DFT results

bare rutile TiO2(110), surface O atom (bonded to 2 Ti, and to Hf of the adsorbate; level with the adsorbate-free surface's top heavy atom; one of 2 alike) beside the adsorbed product of the step HfCl4 → HfCl3* + Cl*, coverage 0.87 per nm² | HSE06 ΔSCF on r2SCAN+rVV10 geometries (remark: its lab check passed, but had no case like this; the product may have lower forms) | core-level O 1s binding energy (from the vacuum level of the adsorbate-free surface, calibrated to one measured line): 536.02 eV | core-level O 1s binding-energy shift (relative to the substrate's own line): -0.12 eV